Simulation summary

| Formula | Symmetry | Case | Theory | Remark | Result |
|---|---|---|---|---|---|
| tetragonal Mg2Cd2S3Se | P4/mmm, No. 123 | - | PET-OMat-S (machine-learned potential) | - | elastic modulus C44 36.84 GPa; polycrystalline Poisson's ratio ν (Hill average) 0.263; isotropic aggregate VP 5.077 km/s; transverse elastic wave velocity in the polycrystal 2.881 km/s; Debye temperature from elastic constants 349.9 K |
| hexagonal ScAu5 | P-62m, No. 189 | gold-site gallium (Ga_Au) (next to 10 Au and 2 Sc), site fraction 1/30 | GGA-PBEsol | - | substitution energy -0.36 eV |
| orthorhombic Cd2ZnS2Te | Imm2, No. 44 | (1 0 0) slab, film thickness 8.3 Å | MACE-MPA-0 (machine-learned potential) | - | E_surf 0.20 J/m2 |
| monoclinic Ga2Al3BSb5As | Cm, No. 8 | - | HSE06 hybrid DFT | doubtful: it includes the strain energy of another functional's geometry | mixing energy relative to Ga2Al3BAs6 and Ga2Al3BSb6 in the Cm structure 13.61 meV atom⁻¹ |